Substitutional aluminum on the silicon site neighboring substitutional germanium on the silicon site (AlSi–GeSi) in alpha-quartz SiO2 (charge -1, C1 symmetry, local vibrational mode: the only one, mostly of atoms other than the defect's Al, in a phonon gap) was studied in RPBE at r2SCAN's lattice (remark: its lab check passed, but had no case like this), where its harm. freq. equals 912 cm⁻¹.
The band of the bend of GeH bonded to B, Ge and two Si (2 modes per cell) at the reacting site after the step BH3(g) → BH2* + H* (at the two atoms of one dimer (bare Ge and bare Ge)) on clean Si(001)-2×1 (2.4 nm² cell) was studied in r2SCAN+rVV10 (remark: the product may have lower forms), where its harmonic freq. (intensity-weighted avg.) equals 548 cm⁻¹ and its ν̃_harm with H replaced by ²H equals 394 cm⁻¹.